With hybrid DFT (HSE06), we obtain for CdSnSbP in Cc a calculated minimum vertical gap between the valence and conduction bands of 0.59 eV and a calculated Eg (with SOC) of 0.51 eV.
Calculations on Cs5AsS4Cl2 in Amm2 with HSEsol yield a calculated minimum vertical gap between the valence and conduction bands of 3.43 eV, a calculated Eg (with SOC) of 3.40 eV, a ρ of 3.35 g cm⁻³ and a formation energy with respect to competing phases of 53 meV atom⁻¹.
With r2SCAN+rVV10, we obtain for a neutral Te vacancy in Sc5AsTe5 in C2/m (Te-rich) a formation energy of 3.82 eV.
Calculations on Co2TiSi in Fm-3m with r2SCAN, with the LDA for the positron yield a positron lifetime in the defect-free lattice of 102.2 ps.